DFT results

Formula, Space group, Case, Theory, Result
Ag3 In2 Ni1, "Pm, no. 6", same cell size and shape as AuAg3In2, SOGGA11, density of states within about 0.2 eV of the Fermi level 0.426 states/eV per atom
TiMoSi, P-62m, -, PBEsol, energy of formation -0.63 eV per atom